Computed values

formula  case  functional  remark  result
Ti(CH3C(CH2)CH3)(N(CH3)2)2Cl adsorbed on Al-terminated Al3Ti(110)  -  rev-vdW-DF2  this method missed its lab check  formation energy (against Ti(s), CH4(g), NH3(g), HCl(g) and H2(g)) 2.59 eV
an N vacancy near the interface of Si3N4 on the polar faces of Al0.25Ga0.75N  4.0 Å into the amorphous Si3N4 from interface 2, the N face, (000-1), of Al0.25Ga0.75N against Si3N4, at a site bonded to 3 Si, Fermi level at the VBM of Al0.25Ga0.75N, against N2 molecules  r²SCAN  one site in one model; not converged with the cell's size; not checked against measurements  formation energy (charge +3) -3.18 eV